compound, symmetry, case, functional, result
trigonal NiAuIn2(11-20) surface, "P-3m1, no. 164", t_film = 6.2 Å, DFT (r2SCAN), work function 4.3 eV
Hf2ZrSe4Te2, Cm, "sheet, 1 layer", r2SCAN+D3(BJ), cleavage energy 0.3 J/m²
trigonal TiNb2Ru3(10-10) surface, "P-3m1, no. 164", t_film = 7.6 Å, hybrid DFT (HSE06), density of states within about 0.2 eV of the Fermi level 0.586 states/eV per atom
tetragonal MgPd5Al4(110) surface, "P4/mmm, no. 123", t_film = 8.6 Å, PET-MAD-S 1.6 (machine-learned potential), surface energy 1.3 J/m²